When CaO (Fm-3m) is measured, the electronic permittivity is 3.28 (square of refractive index, labelled sodium D line) and the refractive index is 1.838 (cubic, at 589 nm, 298 K).
Task: estimate the HSE result for rock salt calcium oxide (space group Fm-3m).
Answer: ion-clamped dielectric constant 3.34, refractive index (RI) 1.83, refractive index anisotropy (Δn) 0.000, R (below Eg) 0.086 and αe 2.88 Å³ per formula unit

Q: What does r²SCAN give for Mg2O8Sn3 (space group P6_3mc)?
A: The ion-clamped dielectric constant is 3.51, the phonon contribution to the static permittivity is 5.49, the refractive index (RI) is 1.87, the refractive index anisotropy (Δn) is 0.177, the R (below Eg) is 0.093 and the αe is 17.1 Å³ per formula unit.

Q: What does HSE give for Ga2MnO8Te (space group Cmmm)?
A: The ion-clamped dielectric constant is 4.82, the refractive index (RI) is 2.20, the refractive index anisotropy (Δn) is 0.334, the R (below Eg) is 0.140 and the αe is 16.4 Å³ per formula unit.

Task: estimate the r2SCAN and HSE06 result for FeLu2S4 (space group Fd-3m).
Answer: ion-clamped dielectric constant 5.79, refractive index (RI) 2.41, refractive index anisotropy (Δn) 0.000, R (below Eg) 0.170 and αe 23.1 Å³ per formula unit

When ZrS2 (P-3m1) is measured, the electronic permittivity is 9.23 (in the basal plane, infrared reflectivity) and the refractive index is 3.14 (at 589 nm, middle principal value).
Q: What does HSE give for zirconium disulfide (space group P6_3mc)?
A: The ion-clamped dielectric constant is 7.17, the refractive index (RI) is 2.68, the refractive index anisotropy (Δn) is 0.790, the R (below Eg) is 0.208 and the αe is 11.1 Å³ per formula unit.

Task: estimate the r2SCAN+U and HSE06 result for bismuth iron molybdate (space group C2/c).
Answer: ion-clamped dielectric constant 5.10, phonon contribution to the static permittivity 21.2, refractive index (RI) 2.26, refractive index anisotropy (Δn) 0.097, R (below Eg) 0.149 and αe 34.3 Å³ per formula unit

Task: estimate the HSE result for O3PbRb2 (space group Cmc2_1).
Answer: ion-clamped dielectric constant 3.28, refractive index (RI) 1.81, refractive index anisotropy (Δn) 0.207, R (below Eg) 0.083 and αe 12.6 Å³ per formula unit

Task: estimate the HSE result for CrGaO6Pd (space group P4_2nm).
Answer: ion-clamped dielectric constant 10.9, refractive index (RI) 3.30, refractive index anisotropy (Δn) 0.248, R (below Eg) 0.286 and αe 16.4 Å³ per formula unit